Computed values

defect chalcopyrite cadmium gallium telluride was studied in HSEsol, where its formation energy equals -0.5 eV per atom.
MoN4Yb2 in P21/c was studied in DFT-r2SCAN, where its formation energy equals -1.1 eV per atom.
Within r2SCAN+rVV10, Mn2CrSbS6 in I212121 is found to have a formation energy of -0.8 eV per atom.
Ag3C4Pt3 in P-3 (spin polarisation off) was studied in DFT-r2SCAN, where its formation energy equals 0.2 eV per atom.
Within DFT-r2SCAN, Ba7H12 in P-6 is found to have a formation energy of -0.5 eV per atom.
Fe3O4 in Imma was studied in r2SCAN+U, where its formation energy equals -1.6 eV per atom. In experiments on Fe3O4 (magnetite, Fd-3m), the formation enthalpy is -1118.4 kJ/mol, or -1.6559 eV/atom (298.15 K).
ordered In0.25Ga0.75Sb in P-43m was studied in r2SCAN+rVV10, where its formation energy equals -0.2 eV per atom.
Within r2SCAN+rVV10, AlCrN4Zn3 in P21/c is found to have a formation energy of -0.5 eV per atom.
SrPrTc2O5N in I222 was studied in DFT-r2SCAN, where its formation energy equals -2.2 eV per atom.
LiS2Y in I-42d was studied in DFT-r2SCAN, where its formation energy equals -1.9 eV per atom.
Mn3P4Y2 in R-3m was studied in r2SCAN+rVV10, where its formation energy equals -1.0 eV per atom.
α-germanium selenide was studied in optB86b-vdW, where its formation energy equals -0.2 eV per atom. Measurements on GeSe (Pnma) find a formation enthalpy of -50.3 kJ/mol (298.15 K).
Within r2SCAN+U, Ti3SiO8 in P21/m is found to have a formation energy of -3.2 eV per atom.
Within DFT-r2SCAN, N8Ti5V2 in I4/mmm is found to have a formation energy of -1.6 eV per atom.
GeIn2O6Sr in Cmc21 was studied in DFT-r2SCAN, where its formation energy equals -2.1 eV per atom.
SnMoN2 in Ima2 was studied in r2SCAN+rVV10, where its formation energy equals -0.4 eV per atom.
LiTe4Ti2 in R-3m was studied in r2SCAN+rVV10, where its formation energy equals -0.9 eV per atom.
Within HSE06+D3, FeMgNiSe4Sn in P63mc is found to have a formation energy of -0.8 eV per atom.
nickel carbonate in P6322 was studied in DFT-HSE06, where its formation energy equals -1.4 eV per atom. When NiCO3 (R-3c) is measured, the formation enthalpy is -664 kJ/mol (298 K).
ThMn4Sb12 in Im-3 was studied in DFT-r2SCAN, where its formation energy equals -0.2 eV per atom.
Within r2SCAN+U, orthorhombic neodymium chromite is found to have a formation energy of -3.2 eV per atom.
Within DFT-r2SCAN, C4Cr3Cu3Ga4SiV9 in R3 (spin polarisation off) is found to have a formation energy of -0.3 eV per atom.
O7Sb2Sn in P21/c was studied in r2SCAN+rVV10, where its formation energy equals -1.6 eV per atom.
CuO in P42/m was studied in DFT-r2SCAN, where its formation energy equals -0.7 eV per atom. When CuO (monoclinic, C2/c) is measured, the formation enthalpy is -157.3 kJ/mol.
TiCo5Bi in Pmmn was studied in DFT-r2SCAN, where its formation energy equals 0.0 eV per atom.
BCr5 in Pmmn was studied in DFT-r2SCAN, where its formation energy equals -0.1 eV per atom.
Within DFT-r2SCAN, CN8Zr7 in C2/m is found to have a formation energy of -1.7 eV per atom.
CN2Zn5 in P21 was studied in r2SCAN+rVV10, where its formation energy equals 0.0 eV per atom.
NbGe3 in P-1 was studied in DFT-r2SCAN, where its formation energy equals -0.2 eV per atom.
CaCoTe4Zn2 in Pmn21 was studied in DFT-r2SCAN, where its formation energy equals -0.7 eV per atom.
Ni2InAlO5 in C2/m was studied in r2SCAN+U, where its formation energy equals -2.0 eV per atom.
FePtTe3 in Pc was studied in DFT-r2SCAN, where its formation energy equals -0.2 eV per atom.